Q: What does PET-OMat-S (machine-learned potential) give for GeSnO3 [Pm-3m]?
A: The lowest zone-center optical phonon frequency (negative if imaginary) is -234.1 cm-1.

Q: What does PBEsol give for a two-dimensional crystal of HfS2?
A: The lowest zone-center optical phonon frequency (negative if imaginary) is 155.8 cm-1.

Task: estimate the vdW-DF-C09 result for tetragonal TaRu2Al [P4/mmm].
Answer: lowest zone-center optical phonon frequency (negative if imaginary) 139.5 cm-1

Task: estimate the PBEsol result for tetragonal Ca3ZrHf2O9 [P4/mmm].
Answer: lowest zone-center optical phonon frequency (negative if imaginary) -172.6 cm-1

Q: What does PBE give for tetragonal HfSiO4 [P-4m2]?
A: The lowest zone-center optical phonon frequency (negative if imaginary) is -41.68 cm-1.

Q: What does MACE-MPA-0 (machine-learned potential) give for frankdicksonite (BaF2) (-2% biaxial strain in the (110) plane)?
A: The lowest zone-center optical phonon frequency (negative if imaginary) is 160.7 cm-1.

Task: estimate the PBE result for orthorhombic ordered Sn0.5Si0.5O2 [Cmmm] (+3.6% shear strain between [100] and [001]).
Answer: lowest zone-center optical phonon frequency (negative if imaginary) 140.8 cm-1

Task: estimate the Tersoff (force field) result for monoclinic ordered Ge0.75Si0.25 [C2/m] (+0.8% biaxial strain in the (100) plane).
Answer: lowest zone-center optical phonon frequency (negative if imaginary) 162.2 cm-1

Task: estimate the PBEsol result for rhombohedral ordered AlP0.5As0.5 [R3m].
Answer: lowest zone-center optical phonon frequency (negative if imaginary) 85.32 cm-1

Task: estimate the PBE result for zinc-blende CuCl [F-43m] (+4.5% uniaxial strain along [110]).
Answer: lowest zone-center optical phonon frequency (negative if imaginary) 115.3 cm-1

Task: estimate the MACE-MPA-0 (machine-learned potential) result for trigonal In2AlSbAs2 [P3m1].
Answer: lowest zone-center optical phonon frequency (negative if imaginary) 32.57 cm-1

Task: estimate the PBE result for monoclinic RuSb4 [P2_1/c].
Answer: lowest zone-center optical phonon frequency (negative if imaginary) 54.74 cm-1

Task: estimate the PBE result for orthorhombic ordered CdSe0.5S0.5 [Pmn2_1] (+1% biaxial strain in the (001) plane).
Answer: lowest zone-center optical phonon frequency (negative if imaginary) 38.31 cm-1

Task: estimate the PBEsol result for L21 VMn2Al (remark: doubtful).
Answer: lowest zone-center optical phonon frequency (negative if imaginary) 256.5 cm-1

Task: estimate the PET-OMat-S (machine-learned potential) result for tetragonal ReMoO6 [P4mm].
Answer: lowest zone-center optical phonon frequency (negative if imaginary) 80.50 cm-1

Task: estimate the SevenNet-0 (machine-learned potential) result for PbSiGe [Cm] (remark: doubtful: it relaxed to a cell whose proportions differ from the given one's by over 8%).
Answer: lowest zone-center optical phonon frequency (negative if imaginary) 31.53 cm-1

Q: What does SevenNet-0 (machine-learned potential) give for tetragonal CaMnIrP2 [I-4m2]?
A: The lowest zone-center optical phonon frequency (negative if imaginary) is 109.8 cm-1.

Task: estimate the PET-OMat-S (machine-learned potential) result for monoclinic Sc4In3N7 [C2/m].
Answer: lowest zone-center optical phonon frequency (negative if imaginary) 109.6 cm-1

Q: What does AM05 give for Pb2ZrTiO6 [P4/mmm]?
A: The lowest zone-center optical phonon frequency (negative if imaginary) is -219.4 cm-1.

Q: What does PBEsol give for orthorhombic TiTa [Cmmm]?
A: The lowest zone-center optical phonon frequency (negative if imaginary) is 14.85 cm-1.

Task: estimate the PET-MAD-S 1.6 (machine-learned potential) result for cubic AgAu2Sn [F-43m].
Answer: lowest zone-center optical phonon frequency (negative if imaginary) 71.04 cm-1

Task: estimate the MEAM (force field) result for hexagonal MnCo3 [P-6m2].
Answer: lowest zone-center optical phonon frequency (negative if imaginary) 96.11 cm-1

Task: estimate the PET-OMat-S (machine-learned potential) result for FePt3B4 [Pm].
Answer: lowest zone-center optical phonon frequency (negative if imaginary) 72.37 cm-1

Q: What does PBEsol give for monoclinic ordered Ta0.5Nb0.5P [Pc] (-2% biaxial strain in the (001) plane)?
A: The lowest zone-center optical phonon frequency (negative if imaginary) is 141.6 cm-1.

Q: What does PET-OMAD-S (machine-learned potential) give for ScSnInC2 [P-4m2]?
A: The lowest zone-center optical phonon frequency (negative if imaginary) is -42.96 cm-1.

Task: estimate the PW91 result for TiN (+2% uniaxial strain along [001]).
Answer: lowest zone-center optical phonon frequency (negative if imaginary) 446.6 cm-1

Q: What does PET-OMat-S (machine-learned potential) give for rhombohedral ScBi2AlO6 [R3]?
A: The lowest zone-center optical phonon frequency (negative if imaginary) is 79.27 cm-1.

Q: What does MACE-MPA-0 (machine-learned potential) give for trigonal HfZr2CN2 [P3m1]?
A: The lowest zone-center optical phonon frequency (negative if imaginary) is 106.5 cm-1.

Task: estimate the PBEsol result for Sc3InN4 [Pmmm].
Answer: lowest zone-center optical phonon frequency (negative if imaginary) 125.7 cm-1

Q: What does PBEsol give for cubic CdZnGa4O8 [F-43m]?
A: The lowest zone-center optical phonon frequency (negative if imaginary) is 125.8 cm-1, the average high-frequency dielectric constant is 4.389, the static refractive index n(0) averaged over directions is 2.095 and the birefringence (ne − no) is 0.000.

Task: estimate the PBEsol result for hexagonal Sr2Y2CP2 [P-6m2].
Answer: lowest zone-center optical phonon frequency (negative if imaginary) 57.96 cm-1

Q: What does PBEsol give for monoclinic SnGe2SiO8 [P2/m] (+1% biaxial strain in the (001) plane, other dimensions held)?
A: The lowest zone-center optical phonon frequency (negative if imaginary) is 140.9 cm-1, the average high-frequency dielectric constant is 4.368 and the static refractive index n(0) averaged over directions is 2.090.